Calculated properties

At the rev-vdW-DF2 level, TaPt₂Ni (I4/mmm, No. 139) shows a near-Fermi-level density of states (DOS, window half-width ≈ 0.2 eV) of 0.426 states/eV per atom, an average band velocity magnitude at E_F of 4.780 10⁵ m/s and an energy per atom referenced to the Pmmn structure of 13.65 meV per atom.